First-principles data

Ag2ScAlSTe3 in P1, on the lattice of Ag2AlGaSTe3 | DFT (PBEsol) (remark: doubtful) | effective mass of electrons 0.69 m0
SSeTeZn3 in Imm2, #44, ε_[010] = +3%, uniaxial | vdW-DF | effective mass of electrons 0.12 m0
RbIrS<sub>2</sub> in P-3m1 | WC | effective mass of electrons 0.42 m0
KLu<sub>2</sub>NbO<sub>6</sub> in P2<sub>1</sub>/c | DFT (PBEsol) | effective mass of electrons 1.30 m0
MgGeZn2O4 in I-42m | DFT (PBEsol) | effective mass of electrons 0.81 m0
ordered Ga<sub>0.2</sub>Al<sub>0.8</sub>P<sub>0.8</sub>As<sub>0.2</sub> in R3m, [0001]–[11-20] shear strain: +3.6% | DFT-LDA | effective mass of electrons 0.33 m0
Li<sub>4</sub>SnS<sub>4</sub> (lithium orthothiostannate) in I-42m | DFT (r2SCAN) | effective mass of electrons 0.55 m0
C<sub>2</sub>H<sub>8</sub>IN in C2/m, under 4.5 GPa pressure | optB88-vdW | effective mass of electrons 0.60 m0